DFT results

Formula & Case & Functional & Remark & Result \\
\hline
monoclinic β polymorph of Ga$_2$O$_3$ (C2/m) with Ga-site Ge doping (site fraction 4.17%, dopant density 1.6×10²¹/cm³) & charge-neutral periodic doping, site bonded to 4 oxygen atoms, cell fixed to the undoped r2SCAN lattice, dopant site symmetry m, no spin-orbit interaction & HSE06 on r2SCAN geometries & this method missed its lab check; another form is close in energy, and other methods may prefer it & calculated band-gap change ΔE$_g$ for jellium electron doping of the pure host to the same carrier concentration -0.168 eV; increase in the optical gap ΔE$_g$,opt (undoped host, equal electron density in jellium) 1.290 eV; optical mass of the pristine host at the same free-electron density with compensating jellium 0.450 mₑ; bare plasma energy of the jellium-doped host at the same electron density 2.20 eV \\
2H-MoS$_2$:V (P63/mmc, [V] = 7.7×10²⁰ cm⁻³, 4.17% of Mo sites) & layered bulk, periodic dopants (q = 0), undoped r2SCAN+rVV10 cell, w/o SOC & r2SCAN on r2SCAN+rVV10 geometries & the same calculation in HSE06 missed its lab check & calculated band gap change of the undoped host at the same hole concentration in a jellium background 0.009 eV; optical mass of the pristine host at the same hole density with compensating jellium 0.861 mₑ; unscreened plasma energy of the undoped host at the same hole concentration with a jellium background 1.11 eV \\
Ge (Fd-3m) doped with 1.56 at.% substitutional In (6.8×10²⁰ cm⁻³) & periodic neutral impurities, r2SCAN lattice of the undoped host, spin-orbit coupling neglected, conduction band minimum taken at the L point & LAK on r2SCAN geometries & the same calculation in HSE06 missed its lab check & calculated band gap change of the undoped host at the same hole concentration in a jellium background 0.003 eV; upward shift of the absorption onset energy (pristine host, same hole density, uniform neutralising background) 0.592 eV; optical mass of the pristine host at the same hole density with compensating jellium 0.297 mₑ; unscreened plasma energy of the undoped host at the same hole concentration with a jellium background 1.78 eV \\
F-43m InAs containing 6.6×10²⁰ cm⁻³ of Si_As defects (3.7% of As sites) & without spin-orbit coupling, r2SCAN+rVV10 cell size and shape kept as before doping, periodically spaced neutral dopants & HSE06 on r2SCAN geometries & this method missed its lab check & calculated band gap change of the undoped host at the same hole concentration in a jellium background -0.012 eV; upward shift of the absorption onset energy (pristine host, same hole density, uniform neutralising background) 0.408 eV; optical mass of the pristine host at the same hole density with compensating jellium 0.455 mₑ; unscreened plasma energy of the undoped host at the same hole concentration with a jellium background 1.41 eV \\